Simulation summary

binary-encounter-Bethe (BEB) theory on G0W0 levels//ωB97X-D3(BJ) run on gaseous Ru(Me-amd)(CO), name: carbonyl(N,N'-dimethylacetamidinato)ruthenium (remark: not checked against measurements) finished: ionization rate constant K_iz for Maxwellian electrons at T_e = 2 eV = 1.8e-15 m³/s, ionization rate constant K_iz for Maxwellian electrons at T_e = 3 eV = 9.7e-15 m³/s, ionization rate constant K_iz for Maxwellian electrons at T_e = 5 eV = 4.7e-14 m³/s, ionization rate constant K_iz for Maxwellian electrons at T_e = 10 eV = 2.1e-13 m³/s
binary-encounter-Bethe (BEB) theory on G0W0 levels//ωB97X-D3(BJ) run on gaseous LaBr2, name: lanthanum dibromide (remark: not checked against measurements) finished: ionization rate constant K_iz for Maxwellian electrons at T_e = 2 eV = 2.1e-15 m³/s, ionization rate constant K_iz for Maxwellian electrons at T_e = 3 eV = 1e-14 m³/s, ionization rate constant K_iz for Maxwellian electrons at T_e = 5 eV = 4.3e-14 m³/s, ionization rate constant K_iz for Maxwellian electrons at T_e = 10 eV = 1.6e-13 m³/s
binary-encounter-Bethe (BEB) theory on G0W0 levels//ωB97X-D3(BJ) run on gaseous Si(OMe)(OEt), name: ethoxo(methoxo)silicon (remark: not checked against measurements) finished: ionization rate constant K_iz for Maxwellian electrons at T_e = 2 eV = 3.6e-16 m³/s, ionization rate constant K_iz for Maxwellian electrons at T_e = 3 eV = 2.9e-15 m³/s, ionization rate constant K_iz for Maxwellian electrons at T_e = 5 eV = 1.9e-14 m³/s, ionization rate constant K_iz for Maxwellian electrons at T_e = 10 eV = 1e-13 m³/s
binary-encounter-Bethe (BEB) theory on G0W0 levels//ωB97X-D3(BJ) run on gaseous InMe2(CH2tBu), name: dimethyl(neopentyl)indium (remark: not checked against measurements) finished: ionization rate constant K_iz for Maxwellian electrons at T_e = 2 eV = 7.2e-16 m³/s, ionization rate constant K_iz for Maxwellian electrons at T_e = 3 eV = 5.6e-15 m³/s, ionization rate constant K_iz for Maxwellian electrons at T_e = 5 eV = 3.6e-14 m³/s, ionization rate constant K_iz for Maxwellian electrons at T_e = 10 eV = 1.9e-13 m³/s
binary-encounter-Bethe (BEB) theory on Hartree-Fock orbitals with an ωB97M-V threshold run on gaseous Rh(iPr-amd), name: (N,N'-diisopropylacetamidinato)rhodium (remark: not checked against measurements; a ground state's spin is unsure; spin-contaminated) finished: ionization rate constant K_iz for Maxwellian electrons at T_e = 2 eV = 1.8e-15 m³/s, ionization rate constant K_iz for Maxwellian electrons at T_e = 3 eV = 9.6e-15 m³/s
binary-encounter-Bethe (BEB) theory on G0W0 levels//ωB97X-D3(BJ) run on gaseous SiFBrI2, name: bromofluorodiiodosilane (remark: not checked against measurements) finished: ionization rate constant K_iz for Maxwellian electrons at T_e = 2 eV = 6.5e-16 m³/s, ionization rate constant K_iz for Maxwellian electrons at T_e = 3 eV = 5.2e-15 m³/s, ionization rate constant K_iz for Maxwellian electrons at T_e = 5 eV = 3.2e-14 m³/s, ionization rate constant K_iz for Maxwellian electrons at T_e = 10 eV = 1.5e-13 m³/s
binary-encounter-Bethe (BEB) theory on G0W0 levels//ωB97X-D3(BJ) run on gaseous La(NH2)2, name: diamidolanthanum (remark: not checked against measurements) finished: ionization rate constant K_iz for Maxwellian electrons at T_e = 2 eV = 4.4e-15 m³/s, ionization rate constant K_iz for Maxwellian electrons at T_e = 3 eV = 1.5e-14 m³/s, ionization rate constant K_iz for Maxwellian electrons at T_e = 5 eV = 4.8e-14 m³/s, ionization rate constant K_iz for Maxwellian electrons at T_e = 10 eV = 1.5e-13 m³/s
binary-encounter-Bethe (BEB) theory on G0W0 levels//ωB97X-D3(BJ) run on gaseous SF2, name: sulfur difluoride (remark: not checked against measurements) finished: ionization rate constant K_iz for Maxwellian electrons at T_e = 2 eV = 8.9e-17 m³/s, ionization rate constant K_iz for Maxwellian electrons at T_e = 3 eV = 7.3e-16 m³/s, ionization rate constant K_iz for Maxwellian electrons at T_e = 5 eV = 5.1e-15 m³/s, ionization rate constant K_iz for Maxwellian electrons at T_e = 10 eV = 3e-14 m³/s
binary-encounter-Bethe (BEB) theory on G0W0 levels//ωB97X-D3(BJ) run on gaseous LuOF, name: fluorooxolutetium (remark: not checked against measurements) finished: ionization rate constant K_iz for Maxwellian electrons at T_e = 2 eV = 3.3e-16 m³/s, ionization rate constant K_iz for Maxwellian electrons at T_e = 3 eV = 2.2e-15 m³/s, ionization rate constant K_iz for Maxwellian electrons at T_e = 5 eV = 1.2e-14 m³/s, ionization rate constant K_iz for Maxwellian electrons at T_e = 10 eV = 5.6e-14 m³/s
binary-encounter-Bethe (BEB) theory on Hartree-Fock orbitals with an ωB97M-V threshold run on gaseous P(SMe)3, name: tris(methanethiolato)phosphine (remark: not checked against measurements) finished: ionization rate constant K_iz for Maxwellian electrons at T_e = 2 eV = 1e-15 m³/s, ionization rate constant K_iz for Maxwellian electrons at T_e = 3 eV = 6.9e-15 m³/s, ionization rate constant K_iz for Maxwellian electrons at T_e = 5 eV = 3.9e-14 m³/s, ionization rate constant K_iz for Maxwellian electrons at T_e = 10 eV = 1.8e-13 m³/s
binary-encounter-Bethe (BEB) theory on G0W0 levels//ωB97X-D3(BJ) run on gaseous Mo(CO)3(NH3), name: amminetricarbonylmolybdenum (remark: not checked against measurements) finished: ionization rate constant K_iz for Maxwellian electrons at T_e = 2 eV = 1.6e-15 m³/s, ionization rate constant K_iz for Maxwellian electrons at T_e = 3 eV = 8.1e-15 m³/s, ionization rate constant K_iz for Maxwellian electrons at T_e = 5 eV = 3.7e-14 m³/s, ionization rate constant K_iz for Maxwellian electrons at T_e = 10 eV = 1.5e-13 m³/s
binary-encounter-Bethe (BEB) theory on G0W0 levels//ωB97X-D3(BJ) run on gaseous Fe(CO)4(PH3), name: tetracarbonyl(phosphine)iron (remark: not checked against measurements) finished: ionization rate constant K_iz for Maxwellian electrons at T_e = 2 eV = 6.1e-16 m³/s, ionization rate constant K_iz for Maxwellian electrons at T_e = 3 eV = 3.9e-15 m³/s, ionization rate constant K_iz for Maxwellian electrons at T_e = 5 eV = 2.3e-14 m³/s, ionization rate constant K_iz for Maxwellian electrons at T_e = 10 eV = 1.2e-13 m³/s
binary-encounter-Bethe (BEB) theory on G0W0 levels//ωB97X-D3(BJ) run on gaseous CHBr3, name: tribromomethane (remark: not checked against measurements) finished: ionization rate constant K_iz for Maxwellian electrons at T_e = 2 eV = 4.5e-16 m³/s, ionization rate constant K_iz for Maxwellian electrons at T_e = 3 eV = 3.8e-15 m³/s, ionization rate constant K_iz for Maxwellian electrons at T_e = 5 eV = 2.4e-14 m³/s, ionization rate constant K_iz for Maxwellian electrons at T_e = 10 eV = 1.2e-13 m³/s
binary-encounter-Bethe (BEB) theory on G0W0 levels//ωB97X-D3(BJ) run on gaseous PdF3, name: palladium trifluoride (remark: not checked against measurements) finished: ionization rate constant K_iz for Maxwellian electrons at T_e = 2 eV = 4.3e-17 m³/s, ionization rate constant K_iz for Maxwellian electrons at T_e = 3 eV = 6.1e-16 m³/s, ionization rate constant K_iz for Maxwellian electrons at T_e = 5 eV = 5.9e-15 m³/s, ionization rate constant K_iz for Maxwellian electrons at T_e = 10 eV = 4.2e-14 m³/s
binary-encounter-Bethe (BEB) theory on G0W0 levels//ωB97X-D3(BJ) run on gaseous ReI2, name: rhenium diiodide (remark: not checked against measurements) finished: ionization rate constant K_iz for Maxwellian electrons at T_e = 2 eV = 1e-15 m³/s, ionization rate constant K_iz for Maxwellian electrons at T_e = 3 eV = 7.1e-15 m³/s, ionization rate constant K_iz for Maxwellian electrons at T_e = 5 eV = 3.8e-14 m³/s, ionization rate constant K_iz for Maxwellian electrons at T_e = 10 eV = 1.6e-13 m³/s
binary-encounter-Bethe (BEB) theory on G0W0 levels//ωB97X-D3(BJ) run on gaseous InMe(OH), name: hydroxo(methyl)indium (remark: not checked against measurements) finished: ionization rate constant K_iz for Maxwellian electrons at T_e = 2 eV = 4.6e-16 m³/s, ionization rate constant K_iz for Maxwellian electrons at T_e = 3 eV = 2.9e-15 m³/s, ionization rate constant K_iz for Maxwellian electrons at T_e = 5 eV = 1.6e-14 m³/s, ionization rate constant K_iz for Maxwellian electrons at T_e = 10 eV = 7.3e-14 m³/s
binary-encounter-Bethe (BEB) theory on G0W0 levels//ωB97X-D3(BJ) run on gaseous CrOF4, name: tetrafluorooxochromium (remark: not checked against measurements) finished: ionization rate constant K_iz for Maxwellian electrons at T_e = 2 eV = 2.2e-17 m³/s, ionization rate constant K_iz for Maxwellian electrons at T_e = 3 eV = 4e-16 m³/s, ionization rate constant K_iz for Maxwellian electrons at T_e = 5 eV = 4.7e-15 m³/s, ionization rate constant K_iz for Maxwellian electrons at T_e = 10 eV = 3.8e-14 m³/s
binary-encounter-Bethe (BEB) theory on G0W0 levels//ωB97X-D3(BJ) run on gaseous Pd(CO), name: carbonylpalladium (remark: not checked against measurements) finished: ionization rate constant K_iz for Maxwellian electrons at T_e = 2 eV = 6.2e-16 m³/s, ionization rate constant K_iz for Maxwellian electrons at T_e = 3 eV = 3.8e-15 m³/s, ionization rate constant K_iz for Maxwellian electrons at T_e = 5 eV = 1.9e-14 m³/s, ionization rate constant K_iz for Maxwellian electrons at T_e = 10 eV = 8.2e-14 m³/s
binary-encounter-Bethe (BEB) theory on G0W0 levels//ωB97X-D3(BJ) run on gaseous Cu(C2H4), name: (ethylene)copper (remark: not checked against measurements) finished: ionization rate constant K_iz for Maxwellian electrons at T_e = 2 eV = 1.5e-15 m³/s, ionization rate constant K_iz for Maxwellian electrons at T_e = 3 eV = 6.5e-15 m³/s, ionization rate constant K_iz for Maxwellian electrons at T_e = 5 eV = 2.5e-14 m³/s, ionization rate constant K_iz for Maxwellian electrons at T_e = 10 eV = 9.2e-14 m³/s
binary-encounter-Bethe (BEB) theory on G0W0 levels//ωB97X-D3(BJ) run on gaseous IrS2, name: iridium disulfide (remark: not checked against measurements; spin-contaminated) finished: ionization rate constant K_iz for Maxwellian electrons at T_e = 2 eV = 6.8e-16 m³/s, ionization rate constant K_iz for Maxwellian electrons at T_e = 3 eV = 4.8e-15 m³/s, ionization rate constant K_iz for Maxwellian electrons at T_e = 5 eV = 2.7e-14 m³/s, ionization rate constant K_iz for Maxwellian electrons at T_e = 10 eV = 1.2e-13 m³/s
binary-encounter-Bethe (BEB) theory on Hartree-Fock orbitals with an ωB97M-V threshold run on gaseous Mg(NEtMe)2, name: bis(ethylmethylamido)magnesium (remark: not checked against measurements) finished: ionization rate constant K_iz for Maxwellian electrons at T_e = 2 eV = 1.2e-15 m³/s, ionization rate constant K_iz for Maxwellian electrons at T_e = 3 eV = 6.6e-15 m³/s, ionization rate constant K_iz for Maxwellian electrons at T_e = 5 eV = 3.5e-14 m³/s, ionization rate constant K_iz for Maxwellian electrons at T_e = 10 eV = 1.7e-13 m³/s
binary-encounter-Bethe (BEB) theory on Hartree-Fock orbitals with an ωB97M-V threshold run on gaseous MoO2HCl, name: chlorohydridodioxomolybdenum (remark: not checked against measurements) finished: ionization rate constant K_iz for Maxwellian electrons at T_e = 2 eV = 6.6e-17 m³/s, ionization rate constant K_iz for Maxwellian electrons at T_e = 3 eV = 8.6e-16 m³/s, ionization rate constant K_iz for Maxwellian electrons at T_e = 5 eV = 7.8e-15 m³/s
binary-encounter-Bethe (BEB) theory on G0W0 levels//ωB97X-D3(BJ) run on gaseous CrH, name: chromium monohydride (remark: not checked against measurements) finished: ionization rate constant K_iz for Maxwellian electrons at T_e = 2 eV = 5.9e-16 m³/s, ionization rate constant K_iz for Maxwellian electrons at T_e = 3 eV = 3.2e-15 m³/s, ionization rate constant K_iz for Maxwellian electrons at T_e = 5 eV = 1.4e-14 m³/s, ionization rate constant K_iz for Maxwellian electrons at T_e = 10 eV = 5.4e-14 m³/s
binary-encounter-Bethe (BEB) theory on G0W0 levels//ωB97X-D3(BJ) run on gaseous Ti(CF3)(OMe)3, name: trimethoxo(trifluoromethyl)titanium (remark: not checked against measurements) finished: ionization rate constant K_iz for Maxwellian electrons at T_e = 2 eV = 2.9e-16 m³/s, ionization rate constant K_iz for Maxwellian electrons at T_e = 3 eV = 2.9e-15 m³/s, ionization rate constant K_iz for Maxwellian electrons at T_e = 5 eV = 2.2e-14 m³/s, ionization rate constant K_iz for Maxwellian electrons at T_e = 10 eV = 1.3e-13 m³/s
binary-encounter-Bethe (BEB) theory on G0W0 levels//ωB97X-D3(BJ) run on gaseous GaH(OH2), name: aquahydridogallium (remark: not checked against measurements) finished: ionization rate constant K_iz for Maxwellian electrons at T_e = 2 eV = 8.1e-16 m³/s, ionization rate constant K_iz for Maxwellian electrons at T_e = 3 eV = 4e-15 m³/s, ionization rate constant K_iz for Maxwellian electrons at T_e = 5 eV = 1.7e-14 m³/s, ionization rate constant K_iz for Maxwellian electrons at T_e = 10 eV = 6.4e-14 m³/s
binary-encounter-Bethe (BEB) theory on G0W0 levels//ωB97X-D3(BJ) run on gaseous SiF(OH)2, name: fluorodihydroxosilicon (remark: not checked against measurements) finished: ionization rate constant K_iz for Maxwellian electrons at T_e = 2 eV = 1.3e-16 m³/s, ionization rate constant K_iz for Maxwellian electrons at T_e = 3 eV = 1e-15 m³/s, ionization rate constant K_iz for Maxwellian electrons at T_e = 5 eV = 7.4e-15 m³/s, ionization rate constant K_iz for Maxwellian electrons at T_e = 10 eV = 4.3e-14 m³/s
binary-encounter-Bethe (BEB) theory on G0W0 levels//ωB97X-D3(BJ) run on gaseous Mo(PhEt), name: (ethylbenzene)molybdenum (remark: not checked against measurements) finished: ionization rate constant K_iz for Maxwellian electrons at T_e = 2 eV = 4.8e-15 m³/s, ionization rate constant K_iz for Maxwellian electrons at T_e = 3 eV = 2e-14 m³/s, ionization rate constant K_iz for Maxwellian electrons at T_e = 5 eV = 7.7e-14 m³/s, ionization rate constant K_iz for Maxwellian electrons at T_e = 10 eV = 2.8e-13 m³/s
binary-encounter-Bethe (BEB) theory on G0W0 levels//ωB97X-D3(BJ) run on gaseous ZnMe2(NCMe), name: (acetonitrile)dimethylzinc (remark: not checked against measurements) finished: ionization rate constant K_iz for Maxwellian electrons at T_e = 2 eV = 4.7e-16 m³/s, ionization rate constant K_iz for Maxwellian electrons at T_e = 3 eV = 3.5e-15 m³/s, ionization rate constant K_iz for Maxwellian electrons at T_e = 5 eV = 2.2e-14 m³/s, ionization rate constant K_iz for Maxwellian electrons at T_e = 10 eV = 1.1e-13 m³/s
binary-encounter-Bethe (BEB) theory on G0W0 levels//ωB97X-D3(BJ) run on gaseous SiClBrI, name: bromochloroiodosilyl radical (remark: not checked against measurements) finished: ionization rate constant K_iz for Maxwellian electrons at T_e = 2 eV = 6.2e-16 m³/s, ionization rate constant K_iz for Maxwellian electrons at T_e = 3 eV = 4.8e-15 m³/s, ionization rate constant K_iz for Maxwellian electrons at T_e = 5 eV = 2.9e-14 m³/s, ionization rate constant K_iz for Maxwellian electrons at T_e = 10 eV = 1.3e-13 m³/s
binary-encounter-Bethe (BEB) theory on G0W0 levels//ωB97X-D3(BJ) run on gaseous ZnMe2(py), name: dimethyl(pyridine)zinc (remark: not checked against measurements) finished: ionization rate constant K_iz for Maxwellian electrons at T_e = 2 eV = 6.8e-16 m³/s, ionization rate constant K_iz for Maxwellian electrons at T_e = 3 eV = 5e-15 m³/s, ionization rate constant K_iz for Maxwellian electrons at T_e = 5 eV = 3.1e-14 m³/s, ionization rate constant K_iz for Maxwellian electrons at T_e = 10 eV = 1.5e-13 m³/s
binary-encounter-Bethe (BEB) theory on G0W0 levels//ωB97X-D3(BJ) run on gaseous (CH2SiH2)2, name: 1,3-disilacyclobutane (remark: not checked against measurements) finished: ionization rate constant K_iz for Maxwellian electrons at T_e = 2 eV = 3.6e-16 m³/s, ionization rate constant K_iz for Maxwellian electrons at T_e = 3 eV = 3.1e-15 m³/s, ionization rate constant K_iz for Maxwellian electrons at T_e = 5 eV = 2.1e-14 m³/s, ionization rate constant K_iz for Maxwellian electrons at T_e = 10 eV = 1.1e-13 m³/s
binary-encounter-Bethe (BEB) theory on G0W0 levels//ωB97X-D3(BJ) run on gaseous AlCl3(CO), name: carbonyltrichloroaluminium (remark: not checked against measurements) finished: ionization rate constant K_iz for Maxwellian electrons at T_e = 2 eV = 2.3e-16 m³/s, ionization rate constant K_iz for Maxwellian electrons at T_e = 3 eV = 2.4e-15 m³/s, ionization rate constant K_iz for Maxwellian electrons at T_e = 5 eV = 1.8e-14 m³/s, ionization rate constant K_iz for Maxwellian electrons at T_e = 10 eV = 1e-13 m³/s